MgCdCu2O4 (Pm), +2.4% shear strain between [010] and [100] | r²SCAN | magnetization M: 0.25 μ_B/atom
CCrSiTi (R3m), [0001] axis strained uniaxially by -3% | MACE-MPA-0 (machine-learned potential) | strain energy per atom: 8.361 meV/atom | uniaxial tensile stress (negative in compression): -7.176 GPa